Calculated properties

crystal & symmetry & system & theory & result \\
\hline
K2TeAt6 & I4/m & - & HSE & computed direct gap E$_g$,dir 1.973 eV; harmonic mean of the directional hole effective masses 0.654 mₑ \\
Ag1 F2 Li1 & Pmma & - & HSE & computed direct gap E$_g$,dir 2.487 eV \\
F4 Ge1 & I-43m & - & HSE06+D3 & computed direct gap E$_g$,dir 8.458 eV \\
Br1 Cs1 O3 U1 & P2$_1$/m & uniaxial strain ∥ [010]: +3% & HSE & computed direct gap E$_g$,dir 3.508 eV \\
Lu6 O12 Te1 & R-3 & - & HSE & computed direct gap E$_g$,dir 4.576 eV \\
SO2 & P42/mbc & - & DFT-LDA & computed direct gap E$_g$,dir 4.366 eV \\
Cd1 La2 O6 Pt1 & R-3 & - & DFT-LDA & computed direct gap E$_g$,dir 1.751 eV \\
LiC2N3 & Cmcm & - & TASK & computed direct gap E$_g$,dir 5.328 eV \\
Bi1 O6 Pb2 Sc1 & R-3 & uniaxial strain ∥ [0001]: +1.5% & optPBE-vdW & computed direct gap E$_g$,dir 1.624 eV \\
C$_4$H$_8$N$_2$OS & P2$_1$/c & pressurized to 4 GPa & HSE06+D3(BJ) & computed direct gap E$_g$,dir 3.890 eV \\
S8 Sn1 Ti2 Zr1 & P3m1 & - & HLE16 & computed direct gap E$_g$,dir 0.487 eV \\
Bi4As2Se3 & P-3m1 & +1.5% uniaxial strain along [1-100], other dimensions held & DFT-LDA & computed direct gap E$_g$,dir 0.336 eV \\